When orthorhombic Y₆PdPtZn₄ (Pmmm) (m/n superlattice, m = 1, n = 1) is calculated with DFT (r2SCAN), the mean distance from Pt to its 8 nearest neighbours is 3.012 Å.